Simulation summary

DFT-r2SCAN run on Ti5SiSb2 (space group I4/mcm) finished: mass density = 6.14 g/cc, signed distance to the hull of all other phases (positive above) = -35 meV atom⁻¹, cohesive energy of the solid = 4.85 eV atom⁻¹, density of states at the Fermi energy = 0.79 per eV per atom
DFT-r2SCAN run on rock salt lanthanum monoxide finished: mass density = 7.54 g/cc, cohesive energy of the solid = 6.44 eV atom⁻¹, density of states at the Fermi energy = 0.52 per eV per atom
r²SCAN+rVV10 run on SnAc2O (space group No. 129) finished: mass density = 8.32 g/cc, signed distance to the hull of all other phases (positive above) = 8 meV atom⁻¹, cohesive energy of the solid = 5.53 eV atom⁻¹, density of states at the Fermi energy = 0.18 per eV per atom
r²SCAN+D4 run on Bi3Pb (space group No. 166) finished: mass density = 9.95 g/cc, signed distance to the hull of all other phases (positive above) = 27 meV atom⁻¹, density of states at the Fermi energy = 0.42 per eV per atom
r²SCAN+rVV10 run on Pb2Se11 (space group No. 18) finished: mass density = 5.84 g/cc, signed distance to the hull of all other phases (positive above) = 24 meV atom⁻¹, cohesive energy of the solid = 2.95 eV atom⁻¹
DFT-r2SCAN run on Sc9Re12Ir8N6 (space group P312) finished: mass density = 14.41 g/cc, signed distance to the hull of all other phases (positive above) = 182 meV atom⁻¹, cohesive energy of the solid = 6.95 eV atom⁻¹, density of states at the Fermi energy = 0.55 per eV per atom
DFT-r2SCAN run on Ta2Ge (space group No. 62) finished: mass density = 14.26 g/cc, signed distance to the hull of all other phases (positive above) = 6 meV atom⁻¹, cohesive energy of the solid = 6.98 eV atom⁻¹, density of states at the Fermi energy = 0.33 per eV per atom
DFT-r2SCAN run on GaP2 (space group No. 36) finished: mass density = 3.45 g/cc, signed distance to the hull of all other phases (positive above) = 115 meV atom⁻¹, cohesive energy of the solid = 3.44 eV atom⁻¹
r²SCAN+rVV10 run on ordered Ga0.5Al0.5Sb (space group No. 122) finished: mass density = 4.90 g/cc, signed distance to the hull of all other phases (positive above) = 3 meV atom⁻¹, cohesive energy of the solid = 3.31 eV atom⁻¹
DFT-PBEsol run on Pt3Ge2 (space group No. 12) finished: mass density = 14.60 g/cc, signed distance to the hull of all other phases (positive above) = 93 meV atom⁻¹, density of states at the Fermi energy = 0.41 per eV per atom
DFT-r2SCAN run on VCuLi2S4 (space group No. 16) finished: mass density = 2.35 g/cc, signed distance to the hull of all other phases (positive above) = 24 meV atom⁻¹, cohesive energy of the solid = 4.00 eV atom⁻¹
r²SCAN+rVV10 run on ScSbO3 (space group R-3) finished: mass density = 4.44 g/cc, signed distance to the hull of all other phases (positive above) = 52 meV atom⁻¹, cohesive energy of the solid = 5.74 eV atom⁻¹